| crystal | space group | method | m_e* [m_e] |
|---|---|---|---|
| Rb2SiP2 | Ibam | LDA | 0.57 |